{"compound": "clean β-Si₃N₄(0001) surface", "system": "P atom (in PH2; bonded to 2 H, and to Si of the surface) of reacted PH3 (split into PH2 (on Si) and H (on N)), coverage 0.67 per nm²", "method": "r2SCAN ΔSCF on r2SCAN+rVV10 geometries", "remark": "not checked against measurements; the surface is metastable, as it has a lower form; other products may be lower", "ΔE_B(P 2p3/2) relative to P bound to 3 H in PH₃(g) [eV]": -2.10, "P 2p3/2 binding-energy shift excluding final-state relaxation, relative to P coordinated to 3 H in gaseous PH₃ [eV]": -0.11, "screening contribution to the P 2p3/2 binding energy shift with respect to P bound to 3 H atoms in gaseous PH₃ [eV]": -1.99}
{"compound": "hydroxylated (0001) surface of α-quartz SiO₂ with 9.7 geminal silanol groups nm⁻²", "system": "etch step (*O)2SiF(OH) + HF(g) + HF(g) → (*O)SiF2(OH) + *OH + HF(g) (HF breaking the Si-O back bond, with a second HF as the proton's relay), 1.44 nm² cell", "method": "transition-state theory on rev-vdW-DF2//r2SCAN+rVV10", "remark": "r2SCAN+rVV10 missed its lab check on barriers; a higher saddle may lie on the way; the saddle may be that of another motion", "log10 of the rate constant (s⁻¹) from the adsorbed state at 25 °C": -16.4, "log10 of the rate constant (s⁻¹) from the adsorbed state at 250 °C": -4.2, "log10 of the rate constant (s⁻¹) from the adsorbed state at 600 °C": 2.3}